First-principles data

1. YCuSe2(11-20) surface [P3m1], slab thickness = 6.1 Å: AM05 ionization energy 4.48 eV
2. SrP2(001) surface [P2_1/c], slab thickness = 5.9 Å: PBEsol ionization energy 3.71 eV